r2SCAN on r2SCAN+rVV10 geometries run on bare Mo(110), surface Mo atom (bonded to 10 Mo, and to O of the adsorbate; 0.1 Å above the adsorbate-free surface's top heavy atom) beside intact adsorbed BuOH, coverage 0.89 per nm² finished: Bader charge of Mo (ground state) = 0.19 e, Bader charge of Mo (with the core hole, counting its charge) = -0.24 e